Relaxed structures from a DFT study of one N2 molecule in amorphous WO3

They can include metastable forms, forms that only their symmetry keeps from distorting, and reference structures, such as a clean host or a free molecule. Many lattices were held, and may come from another functional. Learned potentials proposed many of the starting structures, and made any amorphous part.

A cell of the film with one added N2 (2 N, 81 O and 27 W atoms), relaxed in r2SCAN+rVV10:
110
Lattice="13.3709 -1.4436 -0.6375 -1.4466 11.2492 -0.8458 -0.6031 -0.8131 14.2125" pbc="T T T"
O 10.473 9.116 -0.848
W 5.014 8.31 -0.679
O 6.481 4.551 -0.595
O 1.658 6.698 -0.644
O 10.906 0.505 -0.517
O 12.225 4.433 -0.317
O -0.29 8.33 -0.348
W 1.44 8.771 -0.11
O 5.745 6.98 0.065
O 3.347 8.436 0.135
O 5.851 9.731 0.185
O 1.938 1.922 0.273
W 7.04 0.308 0.433
O 1.373 10.514 0.425
O 4.415 2.762 0.682
W 3.577 1.13 1.061
O 5.286 0.438 1.317
O 7.963 1.101 1.607
O 1.334 8.255 1.846
N 11.206 6.688 2.585
O 6.182 7.389 2.696
O 3.075 1.43 2.772
O 3.288 9.789 3.126
W 1.691 9.244 3.329
N -1.108 8.412 3.417
O 2.142 -0.475 4.326
O 3.167 3.338 4.417
W 6.129 7.065 4.357
O 4.42 5.94 4.47
O 6.884 5.354 4.577
W 2.468 1.428 4.699
O 1.648 8.273 4.842
O 7.686 7.845 5.009
O 5.057 8.535 5.11
O 0.901 1.903 5.165
W 3.635 4.667 5.502
O 2.058 5.761 5.51
O 7.971 3.155 5.92
O -0.427 6.817 5.928
O 3.404 1.209 6.121
O 5.253 4.12 6.199
W 7.17 4.585 6.325
W 1.163 7.132 6.424
O 8.517 5.876 6.509
O 5.915 6.723 6.69
W 8.103 7.734 6.92
W 4.913 8.322 6.948
O 3.256 7.667 6.985
O 9.628 8.464 7.058
O 2.846 4.183 7.171
O 6.84 9.031 7.199
O 0.799 8.828 7.304
O 4.548 10.036 7.646
O 1.214 6.057 7.999
O 7.183 4.514 8.243
O 8.154 0.683 8.329
O 11.833 4.196 8.273
O 0.516 3.429 8.512
W -0.017 9.839 8.624
W 1.864 4.434 8.739
O 7.795 7.03 8.725
O 5.131 7.827 8.945
O 0.177 -0.346 9.055
O 5.293 1.228 9.131
O -1.137 8.34 9.105
O 2.76 0.08 9.195
W 11.464 5.463 9.342
O 3.024 2.901 9.393
O 9.673 5.4 9.436
O 3.435 5.666 9.428
W 7.029 0.11 9.456
W 7.579 5.536 9.794
W 3.746 1.372 10.017
O 5.844 5.65 10.277
W 4.353 6.941 10.253
O 2.943 8.211 10.364
O 0.611 9.853 10.351
O 7.918 -0.958 10.569
O 1.44 4.81 10.675
O 7.231 1.486 10.816
O 7.929 3.972 10.787
O 11.055 7.269 10.937
O 8.726 9.001 10.982
O 4.438 -0.232 11.129
W 2.311 9.719 11.344
O 9.686 0.811 11.358
O 8.04 6.544 11.353
O 2.19 1.404 11.495
O 4.646 2.325 11.5
O 10.345 3.329 11.515
O -1.069 6.321 11.538
W 8.655 2.443 11.564
O 5.237 7.594 11.836
W 9.587 7.491 11.882
O 3.275 6.148 12.127
O -0.489 0.775 12.279
W 9.342 -0.707 12.354
W 1.95 4.875 12.418
O 1.192 8.396 12.389
O 3.696 9.465 12.5
W 11.265 4.614 12.561
W 0.916 1.623 12.746
O 0.535 3.393 12.719
O 9.876 5.69 12.9
O 8.275 2.465 13.216
O 3.108 3.679 13.161
O 7.732 -0.828 13.258
W 4.762 2.51 13.313
O 3.095 -0.275 13.433
O 5.8 0.977 13.602

A cell of the film with one added N2 (2 N, 81 O and 27 W atoms), relaxed in r2SCAN+rVV10:
110
Lattice="13.3709 -1.4436 -0.6375 -1.4466 11.2492 -0.8458 -0.6031 -0.8131 14.2125" pbc="T T T"
O 10.345 9.208 -0.851
O 10.864 0.614 -0.666
W 4.981 8.286 -0.704
O 6.72 4.49 -0.568
O 12.21 4.499 -0.283
O -0.282 8.38 -0.285
W 1.461 8.81 -0.092
O 5.758 6.959 -0.005
O 5.84 9.719 0.109
O 3.333 8.411 0.163
W 7.103 0.3 0.328
O 1.459 10.539 0.474
O 1.966 1.918 0.602
O 4.481 2.76 0.608
W 3.671 1.164 1.161
O 5.359 0.44 1.268
O 8.051 1.09 1.482
O 1.317 8.272 1.892
O 6.131 7.297 2.709
O 3.327 1.403 2.907
O 3.377 9.732 3.153
W 1.765 9.229 3.359
O 2.206 -0.497 4.357
W 6.087 7.006 4.377
O 3.125 3.325 4.454
O 4.355 5.915 4.506
O 6.814 5.288 4.634
W 2.481 1.406 4.748
O 1.619 8.257 4.867
O 7.644 7.788 5.023
O 0.877 1.858 5.094
O 5.015 8.471 5.123
W 3.552 4.66 5.541
O 1.956 5.729 5.51
O 7.84 3.11 6.038
O -0.494 6.85 5.962
O 3.319 1.234 6.234
O 5.153 4.125 6.293
W 7.073 4.57 6.412
W 1.108 7.108 6.451
O 8.454 5.834 6.563
O 5.883 6.67 6.723
W 8.051 7.701 6.94
O 3.211 7.559 6.986
W 4.852 8.259 6.961
O 9.572 8.442 7.089
O 2.718 4.152 7.179
O 6.773 8.984 7.205
O 0.801 8.825 7.342
O 4.437 9.964 7.616
N 10.211 2.264 7.867
O 8.027 0.455 7.963
O 1.143 6.031 8.022
O 11.87 4.433 8.312
O 7.123 4.521 8.336
O 0.461 3.409 8.644
W -0.022 9.935 8.56
O 0.217 -0.272 8.828
W 1.816 4.422 8.784
O 7.729 7.039 8.758
N 9.747 2.474 8.854
O 5.057 7.808 8.959
O 5.3 1.193 9.075
O -1.219 8.55 9.137
O 2.775 0.146 9.198
W 7.003 0.096 9.261
O 3.078 2.961 9.378
O 3.344 5.687 9.447
W 11.439 5.659 9.411
O 9.651 5.508 9.501
W 7.518 5.576 9.867
W 3.781 1.432 10.024
O 5.771 5.669 10.346
W 4.278 6.945 10.287
O 2.866 8.271 10.336
O 0.582 9.953 10.327
O 7.421 1.621 10.367
O 7.894 -0.885 10.464
O 1.434 4.736 10.766
O 7.973 4.069 10.873
O 8.741 9.049 10.902
O 11.039 7.362 10.986
O 9.787 0.779 11.119
O 4.46 -0.191 11.15
W 8.789 2.436 11.332
W 2.256 9.759 11.29
O 4.84 2.4 11.443
O 7.955 6.646 11.398
O 2.404 1.482 11.466
O 10.429 3.377 11.532
O -1.074 6.465 11.573
O 5.172 7.695 11.811
W 9.534 7.546 11.894
O 3.242 6.215 12.108
W 9.334 -0.658 12.201
O -0.105 0.566 12.423
O 1.147 8.441 12.408
W 1.983 4.805 12.487
O 3.566 9.541 12.512
W 11.275 4.693 12.6
W 1.306 1.352 12.941
O 8.311 2.173 12.943
O 0.931 3.17 12.926
O 9.857 5.75 12.892
O 7.731 -0.887 13.139
O 3.397 3.853 13.171
W 4.903 2.568 13.264
O 2.85 -0.117 13.382
O 5.827 0.95 13.526
O 1.046 5.861 13.558

A cell of the film with one added N2 (2 N, 81 O and 27 W atoms), relaxed in r2SCAN+rVV10:
110
Lattice="13.3709 -1.4436 -0.6375 -1.4466 11.2492 -0.8458 -0.6031 -0.8131 14.2125" pbc="T T T"
O 10.429 9.131 -0.832
W 4.956 8.329 -0.654
O 6.432 4.572 -0.575
O 1.605 6.72 -0.623
O 10.858 0.511 -0.487
O 12.185 4.435 -0.309
O -0.341 8.345 -0.327
W 1.385 8.796 -0.093
O 5.68 6.999 0.095
O 3.287 8.458 0.161
O 5.792 9.75 0.211
O 1.876 1.928 0.284
O 1.317 10.539 0.44
W 6.984 0.328 0.458
O 4.356 2.784 0.695
W 3.518 1.154 1.075
O 5.227 0.461 1.335
O 7.904 1.12 1.634
N 1.646 4.749 1.812
O 1.271 8.297 1.886
N 1.025 5.242 2.592
O 6.144 7.402 2.725
O 3.02 1.453 2.788
O 3.345 9.785 3.1
W 1.742 9.267 3.343
O 2.171 -0.473 4.364
O 3.139 3.355 4.437
W 6.094 7.079 4.387
O 4.385 5.955 4.497
O 6.845 5.365 4.607
W 2.47 1.441 4.729
O 1.647 8.291 4.849
O 7.651 7.856 5.038
O 5.022 8.55 5.138
O 0.908 1.895 5.23
W 3.603 4.68 5.53
O 2.031 5.777 5.533
O 7.93 3.162 5.95
O -0.45 6.842 5.914
O 3.443 1.233 6.128
O 5.216 4.134 6.23
W 7.135 4.596 6.354
W 1.132 7.151 6.435
O 8.48 5.887 6.54
O 5.875 6.737 6.718
O 3.218 7.688 7.011
W 8.066 7.746 6.95
W 4.878 8.338 6.976
O 9.591 8.474 7.096
O 2.802 4.197 7.193
O 6.803 9.045 7.227
O 0.757 8.848 7.312
O 4.51 10.054 7.67
O 1.166 6.075 8.01
O 11.785 4.22 8.293
O 7.139 4.526 8.27
O 8.113 0.703 8.363
O 0.469 3.45 8.535
W -0.061 9.855 8.634
W 1.816 4.455 8.758
O 7.748 7.043 8.752
O 5.089 7.845 8.973
O 0.137 -0.328 9.059
O -1.182 8.36 9.12
O 2.717 0.1 9.211
O 5.249 1.25 9.152
O 2.977 2.922 9.414
W 11.417 5.486 9.363
O 3.387 5.687 9.448
W 6.983 0.129 9.485
O 9.628 5.419 9.464
W 7.529 5.55 9.823
W 3.7 1.392 10.035
O 5.793 5.664 10.301
W 4.304 6.96 10.279
O 2.896 8.231 10.384
O 0.569 9.869 10.362
O 7.867 -0.941 10.599
O 1.393 4.831 10.693
O 7.182 1.502 10.85
O 7.883 3.986 10.812
O 11.01 7.289 10.953
O 8.674 9.013 11.007
O 4.397 -0.212 11.148
O 9.637 0.824 11.392
O 7.989 6.559 11.379
W 2.262 9.742 11.36
O 2.139 1.423 11.513
O 4.598 2.344 11.519
O 10.301 3.34 11.529
W 8.609 2.458 11.592
O -1.114 6.34 11.557
W 9.541 7.503 11.902
O 5.187 7.608 11.864
O 3.219 6.174 12.148
O -0.545 0.802 12.284
W 9.292 -0.695 12.384
W 1.898 4.896 12.439
O 1.136 8.418 12.408
O 3.643 9.481 12.521
W 11.221 4.623 12.576
O 0.485 3.414 12.738
W 0.861 1.643 12.759
O 9.831 5.701 12.912
O 8.234 2.489 13.244
O 3.061 3.704 13.173
O 7.68 -0.811 13.287
W 4.713 2.532 13.332
O 3.046 -0.255 13.448
O 5.748 0.998 13.625

A cell of the film with one added N2 (2 N, 81 O and 27 W atoms), relaxed in r2SCAN+rVV10:
110
Lattice="13.3709 -1.4436 -0.6375 -1.4466 11.2492 -0.8458 -0.6031 -0.8131 14.2125" pbc="T T T"
O 10.431 9.134 -0.833
W 4.949 8.327 -0.653
O 6.431 4.571 -0.574
O 1.598 6.722 -0.624
O 10.85 0.512 -0.487
O 12.185 4.441 -0.311
O -0.347 8.348 -0.329
W 1.379 8.798 -0.094
O 5.671 6.997 0.099
O 3.28 8.457 0.163
O 5.785 9.749 0.211
O 1.871 1.924 0.28
O 1.31 10.541 0.438
W 6.979 0.326 0.456
O 4.35 2.785 0.694
W 3.514 1.154 1.074
O 5.222 0.46 1.334
O 7.9 1.117 1.632
N 1.763 4.743 1.754
O 1.262 8.302 1.885
N 1.224 5.303 2.55
O 6.151 7.393 2.729
O 3.017 1.454 2.788
O 3.339 9.783 3.102
W 1.736 9.266 3.345
O 2.166 -0.474 4.365
O 3.143 3.351 4.444
W 6.097 7.073 4.391
O 4.388 5.95 4.501
O 6.849 5.36 4.614
W 2.462 1.441 4.727
O 1.642 8.288 4.85
O 7.653 7.852 5.043
O 5.024 8.545 5.139
O 0.895 1.897 5.21
W 3.606 4.677 5.536
O 2.034 5.774 5.538
O -0.451 6.837 5.915
O 7.934 3.159 5.96
O 3.418 1.231 6.138
O 5.218 4.13 6.238
W 7.137 4.592 6.362
W 1.131 7.148 6.435
O 8.481 5.885 6.549
O 5.875 6.734 6.723
O 3.217 7.687 7.012
W 8.065 7.744 6.956
W 4.877 8.335 6.977
O 9.59 8.473 7.104
O 2.802 4.193 7.197
O 6.803 9.043 7.229
O 0.756 8.844 7.314
O 4.51 10.053 7.668
O 1.165 6.073 8.012
O 11.779 4.223 8.292
O 7.138 4.523 8.279
O 8.112 0.701 8.356
O 0.466 3.448 8.539
W -0.063 9.855 8.632
W 1.814 4.454 8.761
O 7.744 7.043 8.757
O 5.086 7.844 8.975
O 0.138 -0.327 9.052
O -1.188 8.364 9.118
O 2.716 0.099 9.211
O 5.248 1.249 9.15
O 2.975 2.921 9.417
W 11.412 5.489 9.362
W 6.982 0.129 9.48
O 9.623 5.419 9.468
O 3.383 5.686 9.451
W 7.524 5.551 9.83
W 3.699 1.391 10.035
O 5.788 5.663 10.305
W 4.3 6.96 10.281
O 2.892 8.232 10.382
O 0.564 9.87 10.361
O 7.867 -0.939 10.597
O 1.387 4.833 10.695
O 7.183 1.506 10.843
O 7.88 3.991 10.824
O 11.007 7.29 10.952
O 8.672 9.016 11.006
O 4.394 -0.213 11.147
O 9.636 0.824 11.392
O 7.983 6.564 11.383
W 2.258 9.742 11.36
O 2.137 1.422 11.514
O 4.598 2.343 11.519
O 10.299 3.339 11.529
W 8.607 2.458 11.593
O -1.118 6.341 11.555
W 9.539 7.506 11.902
O 5.182 7.607 11.866
O 3.213 6.178 12.149
O -0.549 0.804 12.278
W 9.288 -0.694 12.383
W 1.892 4.897 12.44
O 1.131 8.418 12.407
O 3.638 9.479 12.522
W 11.217 4.626 12.574
O 0.483 3.414 12.74
W 0.857 1.642 12.757
O 9.826 5.702 12.91
O 8.231 2.481 13.246
O 3.06 3.707 13.169
O 7.675 -0.812 13.285
W 4.709 2.533 13.332
O 3.043 -0.255 13.447
O 5.743 0.998 13.626

A cell of the film with one added N2 (2 N, 81 O and 27 W atoms), relaxed in r2SCAN+rVV10:
110
Lattice="12.829 -0.6131 0.3698 -0.6221 13.4066 -0.1375 0.381 -0.1346 13.0715" pbc="T T T"
O 5.092 0.043 0.182
O 6.474 2.183 0.241
O 1.458 8.765 0.421
O 9.078 1.422 0.529
O 5.067 10.65 0.453
W 10.428 0.115 0.717
W 8.045 3.001 0.792
O 8.861 7.321 0.782
O -0.126 10.912 1.027
O 2.097 6.133 1.141
W 10.186 8.351 1.094
O 10.995 12.217 1.327
O 6.237 7.419 1.385
O 3.898 8.409 1.434
O 2.851 11.733 1.465
N 0.942 2.835 1.598
O 7.002 4.504 1.587
W 5.793 1.125 1.814
W 2.259 7.686 1.82
O 8.382 12.428 1.774
O 9.747 9.836 2.036
O 9.376 3.447 2.233
O 7.061 10.037 2.16
N 1.708 2.523 2.338
W 5.534 9.044 2.311
O 10.765 1.011 2.523
W 6.511 5.986 2.513
O 11.001 7.491 2.462
O 5.017 12.989 2.506
O 7.258 1.751 2.571
O 4.463 2.071 2.575
O 0.742 8.245 2.793
W 11.564 11.221 2.823
O 4.486 10.389 3.052
W 8.236 11.262 3.118
O -0.149 12.897 3.163
W 3.245 11.771 3.339
O 4.979 5.549 3.377
O 3.116 0.142 3.55
W 10.282 2.454 3.47
O 2.933 7.179 3.524
O 7.795 6.286 3.596
O 5.724 8.213 3.791
O 11.831 9.605 3.795
O 10.01 11.675 3.764
O 1.923 10.851 3.88
O 11.77 3.281 4.153
W 12.061 7.793 4.228
O 7.207 12.097 4.184
W 3.329 1.838 4.281
O 3.604 3.663 4.385
W 3.206 5.556 4.448
O 12.014 5.899 4.433
O 1.462 5.159 4.491
O 8.272 9.688 4.485
O 9.252 2.007 4.744
O 4.175 12.244 4.941
O 1.685 1.872 5.039
O 10.282 7.728 5.136
O 0.024 8.636 5.416
O 4.338 1.307 5.601
O 11.838 0.503 5.668
W 12.23 4.501 5.653
W 8.833 8.608 5.784
O 3.806 9.267 5.922
O 3.589 6.025 6.03
O 0.15 3.593 6.223
O 7.6 7.532 6.249
O 11.573 10.705 6.215
W 0.21 1.736 6.326
O 10.676 4.483 6.345
O 0.129 6.346 6.573
W 4.361 12.983 6.642
O 2.077 11.349 6.677
O 1.137 0.356 7.107
O 6.461 0.355 7.053
O 9.327 9.57 7.272
W 3.164 10.049 7.288
O 4.622 11.365 7.478
W 0.134 7.909 7.565
O 1.71 8.765 7.621
W 11.055 10.376 7.796
O 3.672 0.166 7.96
O 11.6 8.539 8.033
O 10.046 12.067 7.997
O -0.25 11.64 8.281
O 12.021 1.297 8.359
W 1.418 12.668 8.407
O 3.857 9.295 8.964
O 0.009 7.222 9.115
O 2.3 11.307 9.245
W 11.005 0.048 9.267
O 1.672 0.303 9.836
O 9.546 0.714 9.844
O 10.293 10.218 9.892
O 11.214 12.638 10.464
W 3.245 9.84 10.623
O 1.446 9.268 10.874
O 4.452 11.266 11.09
W 10.712 10.812 11.504
O 3.985 8.627 11.563
O 12.456 10.544 11.879
O 2.435 10.963 12.288
O 9.635 12.137 12.333
O 8.949 3.76 12.523
O 10.112 9.467 12.496
W 0.788 9.847 12.605
O 12.027 0.802 12.921
O 12.145 8.104 13.008
W 4.245 11.618 12.95

A cell of the film with one added N2 (2 N, 81 O and 27 W atoms), relaxed in r2SCAN+rVV10:
110
Lattice="12.829 -0.6131 0.3698 -0.6221 13.4066 -0.1375 0.381 -0.1346 13.0715" pbc="T T T"
O 4.993 0.114 0.202
O 6.458 2.183 0.239
N 1.77 0.78 0.45
O 1.444 8.761 0.425
O 5.065 10.747 0.451
O 9.032 1.384 0.585
W 10.41 0.095 0.738
W 8.038 2.99 0.804
O 8.843 7.312 0.805
O -0.142 10.905 1.038
O 2.156 6.156 1.098
W 10.177 8.336 1.105
N 1.548 1.536 1.234
O 6.205 7.432 1.38
O 3.886 8.491 1.446
O 10.996 12.223 1.351
O 2.841 11.739 1.511
O 7.017 4.532 1.551
W 5.709 1.2 1.817
W 2.275 7.693 1.818
O 8.379 12.416 1.808
O 9.755 9.83 2.041
O 9.379 3.434 2.236
O 7.081 10.016 2.151
W 5.536 9.056 2.326
O 10.768 1.005 2.534
W 6.518 5.997 2.497
O 10.995 7.477 2.47
O 5.006 13.065 2.513
O 7.136 1.882 2.607
O 4.312 2.094 2.554
O 0.745 8.216 2.792
W 11.56 11.204 2.839
O 4.546 10.441 3.072
W 8.236 11.237 3.138
O -0.141 12.858 3.191
O 5 5.534 3.371
W 3.26 11.776 3.375
W 10.298 2.454 3.474
O 2.957 7.159 3.504
O 3.121 0.132 3.617
O 7.805 6.306 3.574
O 5.716 8.213 3.8
O 11.834 9.583 3.799
O 10.009 11.653 3.786
O 1.968 10.816 3.921
O 11.784 3.276 4.169
W 12.069 7.774 4.231
O 7.195 12.053 4.206
W 3.335 1.841 4.322
O 3.643 3.662 4.447
O 12.025 5.881 4.443
O 1.492 5.169 4.535
W 3.237 5.553 4.463
O 8.276 9.649 4.489
O 9.257 2.005 4.739
O 1.623 1.936 4.87
O 4.201 12.265 4.973
O 10.296 7.702 5.149
O 0.038 8.626 5.415
O 11.836 0.483 5.648
O 4.273 1.306 5.694
W 12.245 4.49 5.667
W 8.836 8.569 5.789
O 3.841 9.277 5.938
O 3.639 6.058 6.029
O 0.169 3.582 6.237
O 7.61 7.48 6.244
O 11.512 10.699 6.192
W 0.228 1.724 6.277
O 10.693 4.471 6.363
O 0.132 6.345 6.59
O 2.105 11.364 6.688
W 4.367 12.989 6.682
O 1.232 0.379 7.008
O 6.462 0.372 7.083
O 9.315 9.528 7.285
W 3.182 10.055 7.298
O 4.636 11.367 7.511
W 0.148 7.916 7.567
O 1.728 8.769 7.61
W 11.03 10.374 7.786
O 3.696 0.163 8.025
O 11.621 8.553 8.029
O 9.992 12.047 8
O -0.273 11.689 8.226
O 12.065 1.224 8.325
W 1.411 12.686 8.393
O 3.846 9.325 8.99
O 0.029 7.245 9.125
W 10.998 0.033 9.249
O 2.251 11.335 9.276
O 1.6 0.352 9.776
O 9.559 0.761 9.801
O 10.296 10.197 9.888
O 11.166 12.62 10.469
W 3.23 9.878 10.645
O 1.437 9.28 10.885
O 4.405 11.327 11.104
W 10.69 10.791 11.508
O 3.985 8.678 11.588
O 12.432 10.539 11.89
O 2.407 10.97 12.323
O 9.621 12.11 12.361
O 8.968 3.716 12.523
O 10.092 9.441 12.494
W 0.774 9.841 12.616
O 11.977 0.807 12.921
O 12.131 8.093 13.016
W 4.199 11.672 12.971

A cell of the film with one added N2 (2 N, 81 O and 27 W atoms), relaxed in r2SCAN+rVV10:
110
Lattice="12.829 -0.6131 0.3698 -0.6221 13.4066 -0.1375 0.381 -0.1346 13.0715" pbc="T T T"
O 5.007 0.071 0.188
O 6.424 2.172 0.219
O 1.451 8.755 0.425
O 5.058 10.693 0.472
O 9.01 1.388 0.552
W 10.399 0.104 0.718
W 8.007 2.986 0.767
O 8.851 7.312 0.81
O -0.145 10.897 1.031
O 2.104 6.146 1.136
W 10.178 8.344 1.103
O 10.985 12.23 1.324
O 6.22 7.435 1.368
O 6.978 4.523 1.522
O 3.887 8.445 1.453
O 2.839 11.731 1.507
W 5.699 1.18 1.801
W 2.264 7.688 1.839
O 8.366 12.423 1.786
O 9.748 9.839 2.036
O 9.337 3.448 2.197
O 7.075 10.024 2.156
W 5.538 9.049 2.316
O 10.745 1.022 2.511
W 6.5 5.987 2.479
O 11 7.497 2.474
O 4.996 13.048 2.505
O 7.129 1.858 2.581
O 4.31 2.079 2.552
O 0.755 8.287 2.797
W 11.561 11.219 2.818
O 4.522 10.414 3.069
W 8.238 11.251 3.125
O -0.138 12.881 3.156
O 4.971 5.542 3.344
W 10.263 2.476 3.438
W 3.253 11.764 3.372
O 2.928 7.156 3.531
O 3.13 0.129 3.64
O 7.787 6.264 3.565
O 5.726 8.205 3.789
O 11.818 9.611 3.805
O 10.01 11.68 3.764
O 1.951 10.823 3.922
O 11.742 3.314 4.118
W 12.072 7.8 4.233
O 7.2 12.068 4.195
W 3.39 1.831 4.344
O 12.059 5.909 4.411
O 3.689 3.655 4.468
O 1.494 5.123 4.521
W 3.228 5.537 4.467
O 8.291 9.666 4.481
O 9.241 2.023 4.716
O 1.683 1.952 4.921
O 4.216 12.231 4.966
O 10.298 7.714 5.158
O 0.037 8.646 5.421
W 12.215 4.5 5.639
O 11.902 0.462 5.736
O 4.349 1.287 5.695
W 8.847 8.6 5.792
O 3.846 9.209 5.947
O 3.613 6.033 6.042
O 0.076 3.583 6.183
O 11.548 10.72 6.207
W 0.309 1.726 6.324
O 10.653 4.537 6.31
O 7.614 7.523 6.251
O 0.127 6.344 6.565
O 2.138 11.319 6.687
W 4.415 12.927 6.678
O 1.26 0.303 7
O 6.516 0.301 7.079
O 9.326 9.578 7.278
W 3.202 10.002 7.304
O 4.673 11.302 7.501
W 0.136 7.907 7.555
O 1.726 8.741 7.622
N 2.315 2.968 7.841
W 11.051 10.386 7.793
O 3.742 0.118 8.006
O 11.616 8.554 8.025
O 10.068 12.091 8.027
O -0.236 11.652 8.252
O 12.207 1.245 8.406
W 1.447 12.645 8.38
N 3.047 3.533 8.456
O 3.861 9.269 8.996
O -0.002 7.216 9.103
W 11.104 0.056 9.292
O 2.296 11.297 9.27
O 1.663 0.336 9.753
O 9.683 0.811 9.852
O 10.297 10.211 9.891
O 11.248 12.606 10.504
W 3.242 9.841 10.646
O 1.446 9.258 10.886
O 4.433 11.277 11.109
W 10.704 10.792 11.511
O 3.984 8.639 11.599
O 12.445 10.518 11.888
O 2.418 10.959 12.311
O 9.619 12.117 12.335
O 8.922 3.715 12.483
O 10.101 9.441 12.496
W 0.775 9.823 12.614
O 11.96 0.825 12.904
O 12.133 8.079 13.015
W 4.208 11.63 12.97

A cell of the film with one added N2 (2 N, 81 O and 27 W atoms), relaxed in r2SCAN+rVV10:
110
Lattice="12.829 -0.6131 0.3698 -0.6221 13.4066 -0.1375 0.381 -0.1346 13.0715" pbc="T T T"
O 4.99 0.082 0.18
O 6.443 2.167 0.223
O 1.443 8.738 0.412
N 11.998 4.948 0.51
O 5.072 10.712 0.454
O 9.017 1.375 0.587
W 10.409 0.092 0.718
W 8.018 2.976 0.802
O 8.84 7.3 0.791
O -0.136 10.891 1.021
N 11.98 4.009 1.106
O 2.164 6.136 1.097
W 10.173 8.323 1.091
O 10.998 12.22 1.325
O 6.202 7.429 1.353
O 3.878 8.481 1.446
O 6.989 4.527 1.528
O 2.846 11.72 1.501
W 5.68 1.19 1.796
W 2.274 7.675 1.817
O 8.382 12.41 1.79
O 9.756 9.82 2.022
O 7.087 10.01 2.142
O 9.325 3.422 2.256
W 5.541 9.051 2.306
O 10.78 1.008 2.507
O 4.27 2.072 2.529
W 6.506 5.994 2.476
O 10.987 7.464 2.46
O 4.994 13.058 2.498
O 7.091 1.886 2.599
O 0.737 8.204 2.775
W 11.569 11.199 2.812
O 4.551 10.429 3.064
W 8.243 11.233 3.123
O -0.133 12.854 3.163
O 4.988 5.53 3.352
W 3.26 11.759 3.368
W 10.298 2.445 3.456
O 7.8 6.289 3.549
O 2.945 7.146 3.504
O 3.121 0.112 3.626
O 5.723 8.197 3.775
O 11.832 9.577 3.782
O 10.018 11.649 3.762
O 1.97 10.795 3.911
O 11.774 3.264 4.181
W 12.064 7.769 4.218
O 7.204 12.051 4.191
W 3.352 1.823 4.327
O 12.028 5.873 4.434
O 3.671 3.643 4.453
O 1.496 5.131 4.503
W 3.236 5.531 4.453
O 8.287 9.649 4.475
O 9.277 1.953 4.719
O 1.641 1.933 4.874
O 4.212 12.24 4.963
O 10.294 7.694 5.142
O 0.037 8.622 5.401
O 11.858 0.467 5.668
O 4.296 1.28 5.691
W 12.249 4.482 5.66
W 8.84 8.573 5.781
O 3.842 9.243 5.932
O 3.619 6.039 6.022
O 0.178 3.578 6.235
O 7.606 7.494 6.237
O 11.525 10.7 6.181
W 0.25 1.721 6.289
O 10.706 4.477 6.375
O 0.162 6.34 6.566
O 2.125 11.345 6.679
W 4.389 12.958 6.672
O 1.264 0.378 7.014
O 6.489 0.334 7.069
O 9.323 9.537 7.272
W 3.195 10.031 7.292
W 0.151 7.907 7.55
O 4.658 11.332 7.497
O 1.729 8.758 7.611
W 11.044 10.372 7.775
O 3.727 0.133 8.023
O 11.626 8.55 8.012
O 10.016 12.051 7.998
O -0.254 11.679 8.215
O 12.099 1.223 8.341
W 1.435 12.666 8.387
O 3.857 9.292 8.982
O 0.012 7.225 9.101
W 11.027 0.028 9.257
O 2.271 11.306 9.264
O 1.634 0.325 9.78
O 9.592 0.758 9.817
O 10.305 10.193 9.875
O 11.197 12.606 10.469
W 3.24 9.848 10.635
O 1.443 9.258 10.875
O 4.425 11.286 11.098
W 10.697 10.779 11.498
O 3.985 8.643 11.582
O 12.438 10.519 11.879
O 2.417 10.952 12.309
O 9.623 12.102 12.342
O 8.97 3.708 12.534
O 10.093 9.428 12.48
W 0.775 9.815 12.602
O 11.958 0.814 12.889
O 12.129 8.079 13.004
W 4.207 11.636 12.963
